rock-salt LuS was studied in PET-MAD-S 1.6 (machine-learned potential), where its VRH shear modulus G equals 53.84 GPa, its polycrystalline Young's modulus (Hill) equals 138.0 GPa, its single-crystal elastic constant C11 equals 266.0 GPa, its single-crystal elastic constant C12 equals 25.11 GPa, its single-crystal elastic constant C44 equals 29.24 GPa and its Poisson's ratio (Hill) equals 0.282.
Within DFT-r2SCAN, the (100) surface of SrPd2Sb2 (P4/nmm) (11.6 Å film) is found to have an average DOS within approximately ±0.2 eV of the Fermi level of 0.465 states/eV per atom.
Co4Ni3Ag (P-4m2) was studied in DFT-r2SCAN, where its average DOS within approximately ±0.4 eV of the Fermi level equals 0.933 states/eV per atom, its degree of spin polarisation around E$_F$ equals -70.27 % and its largest local magnetic moment (spin contribution) equals 1.988 μB.
Within N12, Cd substituting for Ga in MnIrPtGa (I-4m2) (1 in 8) is found to have an average DOS within approximately ±0.4 eV of the Fermi level of 0.354 states/eV per atom, a degree of spin polarisation around E$_F$ of -6.03 %, a total spin moment per cell of 0.198 μB and a largest local magnetic moment (spin contribution) of 3.445 μB.
tetragonal Al$_4$AuCuSc$_6$ (I4/mmm, tetragonal) was studied in DFT-HSE06, where its average DOS within approximately ±0.4 eV of the Fermi level equals 0.425 states/eV per atom, its VRH shear modulus G equals 49.60 GPa, its polycrystalline Young's modulus (Hill) equals 125.0 GPa, its maximum phonon frequency at Γ (simulation cell) equals 336.1 cm-1, its Poisson's ratio (Hill) equals 0.261 and its longitudinal sound speed in the polycrystalline material equals 5.747 km s⁻¹.
A S-on-Cl substitution (site 2 of 3) in triclinic TiN$_3$Cl$_3$ (P$\bar{1}$, triclinic) (sublattice concentration 1/12) was studied in DFT (LDA), where its total spin moment per cell equals 1 μB and its largest local magnetic moment (spin contribution) equals 0.861 μB.
A Bi-on-Nb substitution in tetragonal RhNb (P4/mmm, tetragonal) (sublattice concentration 1/16) was studied in optB88-vdW, where its average DOS within approximately ±0.4 eV of the Fermi level equals 0.815 states/eV per atom.
Within DFT-r2SCAN, the (100) surface of Ga3Al2As5 (I-4m2) (6.0 Å film) is found to have an ionization potential of 5.4 eV.
A neutral Zr-on-Cu antisite in HfZrCu2Sn4 (P4mm) (32-atom cell, from the pure elements) was studied in DFT-HSE06 (remark: doubtful: it includes the strain energy of another functional's geometry), where its formation enthalpy equals 0.8 eV.
Pd5CdP (P4/mmm) was studied in DFT-PBEsol, where its average DOS within approximately ±0.4 eV of the Fermi level equals 0.423 states/eV per atom.
Within DFT-r2SCAN, a (110) slab of tetragonal AgYCa$_2$ (P4mm, tetragonal) (thickness t = 12.9 Å) (remark: doubtful) is found to have an average DOS within approximately ±0.2 eV of the Fermi level of 0.997 states/eV per atom.
Within DFT-r2SCAN, neutral interstitial O in monoclinic NiTi$_5$Zr$_2$Si$_8$ (Pm, monoclinic) (supercell size: 32 atoms, reference: pure elements) is found to have a formation enthalpy of -2.2 eV.
Within DFT-HSE06, a vanadium-on-Ti substitution (site 1 of 4) in rhombohedral ordered TiPtGe$_{0.75}$Si$_{0.25}$ (R3m, rhombohedral) (sublattice concentration 1/12) is found to have a computed energy of the lowest unoccupied state relative to the highest occupied state of 1.118 eV, a total spin moment per cell of 1 μB and a largest local magnetic moment (spin contribution) of 1.508 μB.
A (001) slab of cubic CsBH$_4$ (F$\bar{4}$3m, cubic) (thickness t = 3.6 Å) was studied in HLE17, where its ionization potential equals 7.9 eV.
Within DFT-PBEsol, a neutral O vacancy (site 2 of 2) in La2PdZnAs2O2 (P-4m2) (32-atom cell) is found to have an average DOS within approximately ±0.4 eV of the Fermi level of 0.380 states/eV per atom.
Within r²SCAN-L, monoclinic Ag$_3$CdSc$_8$ (C2/m, monoclinic) (remark: doubtful: it includes the strain energy of another functional's geometry) is found to have a formation enthalpy of -0.1 eV atom⁻¹.